Computed values

Formula; System; Theory; Remark; Result
ferroelectric orthorhombic HfO2; Y incorporated on the Hf sublattice paired with Y incorporated on the Hf sublattice, charge -1, spin 1/2, about C1 symmetry, nucleus: Hf with 7 O at 2.03 to 2.28 Å, 4.51 Å from the atom with the most spin; DD-PBE0 on HSE06 geometries; "this charge is never the stable one; the electron may be partly the host's own"; atomic spin population (Voronoi partitioning) 0.002 electrons
4H-SiC; Al incorporated on the Si sublattice, 4H polytype, charge 0, spin 1/2, on the hexagonal site of Si, about C1 symmetry, nucleus: C with 4 Si at 1.89 to 1.90 Å, 6.25 Å from the atom with the most spin; HSE06; "the cell is far too small for this state; sensitive to the k-mesh"; "atomic spin population (Voronoi partitioning) 0.049 electrons; atomic s spin population ρ_s (PAW sphere) 0.002 electrons; PAW-sphere p spin population of the atom 0.031 electrons"